Relaxed structures from a DFT study of randomly placed Ru atoms on W sites in WC (P-6m2); 11.8 per 100 lattice sites, or 24% of the W sites

They can include metastable forms, forms that only their symmetry keeps from distorting, and reference structures, such as a clean host or a free molecule. Many lattices were held, and may come from another functional. Learned potentials proposed many of the starting structures, and made any amorphous part.

A periodic cell (102 C, 24 Ru and 78 W atoms), relaxed in PBEsol with the lattice free:
204
Lattice="8.6597 -0.0006 -8.4069 5.7744 9.9964 5.6066 7.2183 -7.4964 8.4082" pbc="T T T"
W 8.656 0.03 -5.604
Ru 10.127 2.503 -5.596
C 11.549 -3.332 -4.213
C 7.22 -0.834 -4.206
C 10.107 -0.823 -4.204
C 11.556 1.648 -4.195
C 8.659 1.684 -4.202
C 10.123 4.146 -4.229
W 10.119 -2.504 -2.799
Ru 12.99 -2.505 -2.798
W 5.777 -0.002 -2.794
W 8.659 0.01 -2.799
W 11.553 -0.005 -2.783
W 7.212 2.519 -2.804
W 10.104 2.516 -2.791
W 12.982 2.504 -2.787
Ru 8.655 5.003 -2.766
W 11.539 4.987 -2.808
W 12.985 7.489 -2.806
C 8.66 -3.324 -1.389
C 11.543 -3.334 -1.397
C 14.445 -3.334 -1.391
C 4.317 -0.834 -1.405
C 7.218 -0.836 -1.378
C 10.085 -0.833 -1.388
C 13.001 -0.834 -1.376
C 5.759 1.663 -1.399
C 8.649 1.681 -1.401
C 11.538 1.662 -1.411
C 14.447 1.658 -1.389
C 7.203 4.147 -1.397
C 10.13 4.142 -1.394
C 12.98 4.189 -1.395
C 11.528 6.649 -1.394
C 14.444 6.666 -1.405
C 12.989 9.163 -1.393
W 11.557 -5 0.007
W 14.434 -4.989 0.018
W 7.2 -2.515 0.017
W 10.099 -2.477 0.009
W 12.987 -2.48 0.021
W 15.873 -2.499 0.021
Ru 2.884 0.001 -0.004
W 5.763 0.007 0.002
W 8.659 0.017 0.002
Ru 11.547 -0.013 -0.004
W 14.433 0.002 0.024
W 4.332 2.508 0
Ru 7.201 2.515 -0.003
Ru 10.08 2.512 -0.008
Ru 13.028 2.52 -0.003
W 15.883 2.496 -0.003
W 5.805 5.017 -0.002
Ru 8.671 4.954 -0.004
W 11.537 4.976 0.018
W 14.424 4.999 -0.001
W 10.07 7.483 0.002
W 12.99 7.492 0.002
W 15.888 7.505 -0.003
W 11.534 9.986 0.01
C 12.979 -5.845 1.423
C 15.874 -5.819 1.401
C 5.771 -3.339 1.392
C 8.672 -3.339 1.415
C 11.535 -3.33 1.422
C 14.429 -3.327 1.41
C 17.315 -3.329 1.403
C 15.868 -0.853 1.425
C 1.42 -0.836 1.397
C 4.33 -0.838 1.402
C 7.219 -0.809 1.379
C 10.086 -0.834 1.411
C 13.004 -0.835 1.395
C 2.891 1.667 1.402
C 5.743 1.658 1.409
C 8.658 1.663 1.406
C 11.555 1.658 1.412
C 14.43 1.675 1.396
C 17.317 1.677 1.391
C 7.199 4.146 1.4
C 4.354 4.168 1.389
C 10.119 4.17 1.393
C 12.993 4.164 1.4
C 15.884 4.161 1.405
C 8.649 6.664 1.389
C 11.532 6.679 1.4
C 14.44 6.669 1.404
C 10.113 9.139 1.418
W 8.672 -4.993 2.816
W 11.553 -4.994 2.812
Ru 14.408 -5.007 2.807
W 4.346 -2.504 2.788
Ru 7.229 -2.519 2.818
W 10.102 -2.505 2.81
Ru 12.975 -2.519 2.815
W 15.863 -2.524 2.839
Ru 18.761 -2.494 2.804
W 2.886 0.008 2.794
W 5.781 -0.002 2.799
W 8.66 0.005 2.798
W 11.577 -0.013 2.778
Ru 14.463 0.001 2.827
W 17.314 -0.013 2.794
W 4.313 2.505 2.805
W 7.215 2.51 2.787
W 10.112 2.509 2.767
W 13.004 2.506 2.784
W 15.868 2.487 2.803
W 18.766 2.495 2.802
W 5.78 4.985 2.796
Ru 8.645 4.993 2.766
Ru 11.567 5.004 2.822
W 14.428 4.994 2.807
W 17.331 5.01 2.801
W 7.229 7.5 2.769
W 10.102 7.469 2.812
W 12.98 7.489 2.809
C 10.11 -5.821 4.204
C 12.975 -5.842 4.211
C 5.77 -3.332 4.201
C 8.661 -3.327 4.223
C 11.533 -3.329 4.215
C 14.419 -3.347 4.187
C 15.874 -0.853 4.19
C 4.322 -0.821 4.2
C 7.222 -0.817 4.215
C 10.117 -0.82 4.21
C 12.994 -0.836 4.201
C 18.752 -0.814 4.195
C 17.318 1.647 4.205
C 5.766 1.669 4.197
C 8.674 1.666 4.192
C 11.552 1.657 4.175
C 14.434 1.715 4.213
C 20.213 1.659 4.195
C 13.027 4.134 4.204
C 4.339 4.163 4.199
C 7.203 4.153 4.198
C 10.107 4.161 4.196
C 15.887 4.16 4.209
C 18.775 4.167 4.205
C 5.781 6.67 4.189
C 8.653 6.666 4.193
C 11.543 6.665 4.215
C 7.207 9.157 4.189
W 10.106 -7.481 5.606
W 5.781 -4.992 5.606
Ru 8.671 -4.989 5.612
W 11.547 -5.002 5.612
W 7.218 -2.503 5.613
W 10.098 -2.481 5.614
W 13.007 -2.483 5.6
W 5.767 -0.003 5.609
W 8.665 0.002 5.614
W 11.563 -0.008 5.611
Ru 14.424 0.008 5.615
W 17.298 -0.014 5.608
W 7.218 2.502 5.599
W 10.105 2.505 5.592
W 13.012 2.497 5.603
W 15.872 2.489 5.617
W 18.764 2.491 5.609
W 5.777 5.001 5.596
W 8.689 5.01 5.578
Ru 11.548 4.982 5.598
W 14.426 4.99 5.613
W 7.228 7.503 5.593
Ru 10.093 7.516 5.599
W 5.773 9.989 5.604
C 7.203 -5.825 7.013
C 10.104 -5.818 7.014
C 8.663 -3.314 7.023
C 11.564 -3.313 7.014
C 15.844 -0.857 7.014
C 7.19 -0.845 7.014
C 10.1 -0.829 7.02
C 12.971 -0.842 7.006
C 17.335 1.642 7.018
C 8.662 1.683 7.013
C 11.56 1.671 7.016
C 14.463 1.692 7.02
C 10.102 4.149 6.994
C 13.02 4.143 7.024
C 7.232 4.173 6.994
C 15.88 4.192 7.021
C 8.66 6.659 6.993
W 8.677 -5.001 8.428
W 10.109 -2.471 8.425
Ru 8.647 0.02 8.409
Ru 11.561 -0.012 8.402
Ru 14.443 -0.012 8.384
W 10.115 2.481 8.401
W 13.01 2.474 8.409
Ru 15.897 2.519 8.413
W 8.676 4.996 8.399
W 11.554 5.009 8.396
C 10.09 -0.819 9.798
C 12.982 -0.837 9.813
C 11.56 1.673 9.804
C 14.459 1.682 9.815
C 10.123 4.164 9.801
C 12.978 4.153 9.796
W 11.534 -0.007 11.191
W 12.996 2.511 11.208

A periodic cell (102 C, 24 Ru and 78 W atoms), relaxed in PBEsol with the lattice free:
204
Lattice="-5.7755 10.0008 -2.804 -5.7724 0.001 11.2128 10.0967 7.4935 5.6044" pbc="T T T"
C -4.334 9.161 -1.401
W -1.451 2.506 -0.022
W -2.898 4.984 0.001
W -4.335 7.496 -0.002
W -1.433 7.51 0.005
W -5.771 10.002 -0.005
W -2.88 9.992 0.008
W -1.427 12.486 0.005
C -0.008 1.67 1.384
C -1.431 4.16 1.387
C 1.429 4.161 1.393
C -2.875 6.678 1.408
C -0.021 6.662 1.404
C -7.226 9.16 1.391
C -4.337 9.155 1.402
C -1.451 9.177 1.402
C 1.431 9.172 1.4
C -0.001 11.648 1.407
C -2.882 11.68 1.404
C 1.452 14.162 1.388
W -1.451 2.512 2.799
W 1.443 2.492 2.803
Ru -2.893 4.984 2.796
W -0.006 4.995 2.801
W 2.89 5.003 2.786
W -4.323 7.506 2.804
W -1.441 7.516 2.808
W 1.445 7.496 2.785
W 4.339 7.504 2.78
W -5.767 9.995 2.804
Ru -2.901 9.99 2.812
W -0.011 10.009 2.811
W 2.879 10.001 2.798
W -4.318 12.497 2.81
W -1.445 12.481 2.81
Ru 1.434 12.495 2.796
W 4.325 12.487 2.8
W -0.006 14.986 2.801
W 2.863 14.972 2.781
C -2.876 1.659 4.197
C -0.008 1.671 4.207
C -4.328 4.17 4.194
C -1.44 4.163 4.206
C 1.447 4.174 4.208
C 4.328 4.16 4.2
C -5.771 6.657 4.197
C -2.88 6.678 4.217
C 0.002 6.673 4.197
C 2.894 6.665 4.193
C 5.737 6.65 4.195
C -4.36 9.143 4.202
C -7.224 9.172 4.211
C -1.446 9.186 4.193
C 1.461 9.154 4.199
C 4.289 9.156 4.199
C 7.207 9.162 4.168
C -0.009 11.637 4.215
C -5.777 11.675 4.213
C -2.877 11.698 4.227
C 2.891 11.681 4.216
C 5.771 11.658 4.191
C -1.439 14.134 4.215
C 1.424 14.205 4.201
C 4.32 14.171 4.193
C 2.869 16.653 4.189
W -2.887 0.009 5.602
Ru -4.344 2.501 5.602
W -1.46 2.499 5.612
W -5.758 5.002 5.604
W -2.897 4.995 5.611
W -0.005 5.004 5.613
W 2.882 5.004 5.621
W -7.223 7.501 5.606
W -4.326 7.506 5.614
W -1.443 7.528 5.61
W 1.452 7.507 5.608
W 4.324 7.498 5.608
W 7.201 7.497 5.579
W -8.663 10.003 5.61
W -5.757 9.996 5.615
Ru -2.909 10.005 5.602
Ru -0.01 10.002 5.621
W 2.855 10.013 5.602
W 5.769 9.999 5.582
W -4.316 12.518 5.619
W -1.433 12.473 5.626
Ru 1.434 12.502 5.583
Ru 4.331 12.501 5.594
W -0.014 14.991 5.601
W 2.864 14.974 5.594
C -2.872 1.654 7.021
C -4.321 4.168 6.996
C -1.442 4.168 7.01
C 1.418 4.157 7.01
C -5.767 6.662 7.016
C -2.873 6.685 7.014
C -0.004 6.675 7.021
C 2.885 6.666 7.015
C 5.777 6.651 6.998
C 1.485 9.135 7.007
C -10.121 9.164 7.004
C -7.201 9.168 7.017
C -4.347 9.152 7.03
C -1.47 9.165 7.012
C 4.324 9.191 6.999
C 7.201 9.164 6.99
C -0.002 11.642 7.017
C 5.775 11.641 7.006
C -5.766 11.673 7.032
C -2.895 11.666 7.013
C 2.879 11.667 7.012
C -1.463 14.146 6.99
C 1.412 14.182 7.004
C 4.327 14.171 6.998
W -4.337 2.502 8.397
W -1.449 2.513 8.418
W -5.777 4.99 8.41
Ru -2.88 5.006 8.428
W -0.001 4.989 8.419
Ru 2.886 4.994 8.431
W -7.214 7.513 8.413
W -4.313 7.491 8.434
W -1.452 7.508 8.431
W 1.459 7.501 8.42
Ru 4.328 7.501 8.404
W 7.2 7.487 8.4
Ru -8.663 9.994 8.409
W -5.781 9.997 8.431
W -2.878 10.006 8.404
Ru -0.009 9.981 8.395
W 2.886 9.996 8.406
W 5.752 9.993 8.409
W -4.319 12.513 8.437
Ru -1.456 12.513 8.406
W 1.414 12.474 8.381
W 4.334 12.484 8.389
W -0.032 14.996 8.398
W 2.87 14.984 8.401
C -5.752 1.66 9.795
C -2.892 1.683 9.805
C -4.359 4.144 9.807
C -7.216 4.197 9.816
C -1.412 4.157 9.83
C 1.401 4.15 9.828
C 5.778 6.648 9.804
C -8.652 6.659 9.815
C -5.786 6.656 9.815
C -2.878 6.666 9.833
C 0.021 6.662 9.814
C 2.894 6.684 9.814
C 1.46 9.149 9.83
C -7.233 9.172 9.821
C -4.323 9.173 9.802
C -1.446 9.177 9.805
C 4.322 9.172 9.818
C -0.012 11.644 9.81
C -8.658 11.674 9.817
C -5.779 11.675 9.799
C -2.892 11.651 9.815
C 2.878 11.662 9.795
C -1.442 14.149 9.795
C -4.34 14.159 9.806
C 1.424 14.153 9.791
C -0.015 16.666 9.806
W -4.324 2.515 11.208
W -1.45 2.517 11.221
W -5.763 5.009 11.21
Ru -2.889 5.002 11.206
W -0.004 4.997 11.218
Ru 2.873 5.002 11.219
Ru -4.345 7.513 11.212
Ru -1.436 7.512 11.215
W 1.449 7.487 11.233
W 4.313 7.496 11.199
Ru -5.78 9.988 11.222
W -2.901 9.997 11.212
W -0.019 9.982 11.21
W 2.883 9.992 11.224
Ru -4.337 12.497 11.231
W -1.472 12.507 11.189
W 1.427 12.484 11.201
Ru -2.905 14.993 11.193
W -0.015 14.985 11.204
C -1.411 4.153 12.629
C -2.877 6.668 12.615
C -0.001 6.662 12.629
C 2.873 6.685 12.612
C 4.328 9.15 12.614
C -1.466 9.17 12.597
C 1.428 9.177 12.606
C -2.863 11.646 12.599
C -0.024 11.678 12.6
C 2.88 11.684 12.616
C -1.432 14.14 12.609
C 1.433 14.152 12.613
W 0.012 5 14.016
Ru 1.444 7.471 14.01
W 4.307 7.493 14.009
Ru -0.018 10.017 14.012
Ru 2.902 10.012 14.011
W 1.433 12.479 14.01
W -0.005 14.999 14.012
W -1.449 17.488 14.004
C 2.875 6.662 15.405

A periodic cell (102 C, 24 Ru and 78 W atoms), relaxed in PBEsol with the lattice free:
204
Lattice="-7.2179 7.4959 5.6068 -10.1062 -7.4992 -2.8006 1.4408 -7.5009 11.2169" pbc="T T T"
Ru -10.118 -7.488 -2.781
C -10.115 -5.787 -1.377
Ru -10.1 -7.468 -0.002
W -11.565 -4.997 0.006
W -8.68 -5.005 0.01
W -5.778 -4.99 0.001
Ru -7.219 -2.51 0.003
W -4.34 -2.496 0.002
C -8.672 -8.327 1.39
C -10.115 -5.825 1.399
C -7.208 -5.844 1.415
C -11.508 -3.356 1.412
C -14.425 -3.343 1.401
C -8.665 -3.336 1.403
C -5.76 -3.336 1.401
C -2.897 -3.335 1.408
C -10.127 -0.845 1.39
C -7.216 -0.83 1.409
C -4.374 -0.849 1.4
C -1.423 -0.805 1.424
Ru -8.66 -10.022 2.806
W -10.1 -7.492 2.794
W -7.231 -7.491 2.809
W -11.542 -5 2.807
Ru -8.655 -4.989 2.804
W -5.787 -5.008 2.808
W -2.885 -4.991 2.809
Ru -12.996 -2.489 2.781
W -10.104 -2.504 2.799
W -7.225 -2.499 2.793
W -4.314 -2.481 2.805
Ru -1.454 -2.521 2.815
W -14.445 -0.016 2.777
W -11.567 -0.015 2.788
Ru -8.657 -0.012 2.805
W -5.762 0.014 2.802
Ru -2.884 0.006 2.786
Ru -7.228 2.51 2.806
Ru -4.313 2.505 2.81
C -10.108 -10.823 4.213
C -11.543 -8.325 4.198
C -8.674 -8.299 4.233
C -5.801 -8.343 4.203
C -10.134 -5.862 4.209
C -7.199 -5.856 4.22
C -12.986 -5.804 4.212
C -4.329 -5.818 4.215
C -14.462 -3.351 4.222
C -11.536 -3.351 4.211
C -8.66 -3.316 4.185
C -5.774 -3.327 4.197
C -2.891 -3.334 4.209
C -0.01 -3.329 4.206
C -15.842 -0.864 4.189
C -10.127 -0.855 4.195
C -13.007 -0.821 4.183
C -7.196 -0.845 4.183
C -4.34 -0.833 4.191
C -1.443 -0.837 4.225
C -14.445 1.655 4.203
C -11.55 1.659 4.193
C -8.658 1.657 4.19
C -5.778 1.681 4.191
C -2.878 1.663 4.219
C -10.1 4.17 4.217
C -7.225 4.196 4.219
W -8.676 -10.004 5.603
W -5.792 -9.999 5.605
Ru -12.999 -7.509 5.646
W -10.126 -7.5 5.627
W -7.219 -7.493 5.622
Ru -4.321 -7.5 5.618
W -14.422 -5.01 5.626
W -11.555 -5.008 5.623
Ru -8.664 -5.008 5.603
W -5.773 -5.005 5.611
W -2.889 -5.004 5.615
W -15.905 -2.494 5.615
W -13.003 -2.505 5.598
W -10.096 -2.515 5.604
W -7.228 -2.515 5.605
W -4.315 -2.49 5.612
W -1.425 -2.497 5.613
W -14.455 -0.013 5.603
W -11.551 -0.006 5.6
W -8.657 -0.006 5.596
W -5.769 0.013 5.601
W -2.884 -0.004 5.601
W -10.097 2.491 5.605
W -7.223 2.503 5.597
W -4.322 2.516 5.596
W -8.662 5.033 5.628
W -5.761 4.99 5.602
C -8.665 -13.317 7.024
C -10.06 -10.85 7.015
C -7.227 -10.842 7.012
C -11.563 -8.351 7.021
C -8.658 -8.332 7.006
C -5.766 -8.341 7.009
C -12.981 -5.821 7.024
C -10.113 -5.847 7.024
C -7.216 -5.842 7.024
C -4.328 -5.822 7.01
C -1.434 -5.832 7.014
C -14.45 -3.329 7.005
C -11.559 -3.312 7.01
C -8.663 -3.336 7.01
C -5.764 -3.337 7.015
C -2.884 -3.334 7.017
C -13.004 -0.842 7.015
C -10.106 -0.839 7.008
C -7.214 -0.834 7.003
C -4.332 -0.835 7.013
C -11.549 1.661 7.019
C -8.657 1.658 6.998
C -5.768 1.675 7.006
C -7.203 4.159 7.008
W -10.11 -12.484 8.425
W -7.226 -12.51 8.411
Ru -11.558 -9.983 8.421
W -8.679 -9.988 8.417
W -5.78 -9.993 8.415
Ru -12.962 -7.481 8.414
Ru -10.114 -7.519 8.408
Ru -7.201 -7.495 8.413
W -4.343 -7.511 8.42
W -1.446 -7.497 8.432
Ru -14.451 -5.003 8.411
Ru -11.543 -4.99 8.4
W -8.678 -5.039 8.401
W -5.787 -5.003 8.419
W -2.887 -4.991 8.421
W 0.001 -4.984 8.424
W -13.007 -2.513 8.41
W -10.119 -2.509 8.408
W -7.216 -2.511 8.414
W -4.312 -2.492 8.42
Ru -1.45 -2.492 8.431
W -11.55 -0.007 8.418
W -8.663 -0.001 8.414
W -5.761 -0.012 8.413
W -7.216 2.511 8.412
C -10.066 -10.858 9.817
C -7.239 -10.846 9.81
C -4.327 -10.842 9.819
C -11.573 -8.343 9.802
C -8.647 -8.329 9.82
C -5.767 -8.341 9.828
C -2.914 -8.338 9.813
C -10.109 -5.855 9.8
C -12.984 -5.812 9.781
C -7.219 -5.832 9.819
C -4.327 -5.833 9.828
C -1.449 -5.815 9.833
C -8.669 -3.361 9.801
C -2.924 -3.36 9.829
C -14.449 -3.334 9.805
C -11.558 -3.312 9.811
C -5.762 -3.336 9.827
C -4.371 -0.861 9.823
C -10.091 -0.847 9.819
C -7.211 -0.833 9.824
C -8.653 1.665 9.824
C -5.793 1.654 9.818
Ru -11.555 -10 11.19
W -8.67 -10.022 11.215
Ru -13.004 -7.518 11.185
W -10.135 -7.526 11.19
W -7.211 -7.515 11.216
W -4.33 -7.496 11.226
Ru -1.434 -7.492 11.237
W -14.424 -5.02 11.197
W -11.565 -5.007 11.188
W -8.664 -5.018 11.212
W -5.776 -5.002 11.232
W -2.878 -4.988 11.247
W -10.108 -2.498 11.215
W -7.22 -2.507 11.223
W -4.315 -2.487 11.228
W -8.665 -0.014 11.223
W -5.754 0 11.224
W -7.21 2.501 11.223
C -14.441 -8.345 12.61
C -11.572 -8.321 12.608
C -7.224 -5.86 12.617
C -12.998 -5.814 12.595
C -10.113 -5.849 12.604
C -4.34 -5.829 12.623
C -1.45 -5.84 12.629
C -11.563 -3.341 12.609
C -8.669 -3.347 12.621
C -5.768 -3.316 12.63
C -2.886 -3.349 12.63
C -4.38 -0.874 12.648
C -10.093 -0.84 12.623
C -7.214 -0.832 12.633
C -5.795 1.645 12.627
W -11.561 -5.003 14.013
W -8.641 -5.024 14.016
W -10.117 -2.503 14.023
W -7.215 -2.499 14.032
W -4.325 -2.524 14.026
W -5.765 -0.011 14.044
C -7.227 -0.831 15.437
